Computed values

## Tl2AgCrI6 (R3, no. 146)
r2SCAN+U+rVV10 results
net spin moment: 0.3 μB per atom

## CaNi3(CO3)4 (R32)
r2SCAN+U results
net spin moment: 0.1 μB per atom

## NiTeF6 (R-3, no. 148)
r2SCAN+U results
net spin moment: 0.0 μB per atom

## NiMn5Br12 (C2/m, no. 12)
r2SCAN+U+rVV10 results
net spin moment: 0.7 μB per atom

## CoNiZnGe (F-43m, no. 216)
r²SCAN results
net spin moment: 0.4 μB per atom

## SrNb(BO3)2 (P-1, no. 2)
r²SCAN results
net spin moment: 0.1 μB per atom

## Sr3FeTa2O9 (C2/m, no. 12)
r2SCAN+U results
net spin moment: 0.0 μB per atom

## Mn6ZnP4 (P-6m2, no. 187)
r²SCAN results
net spin moment: 0.0 μB per atom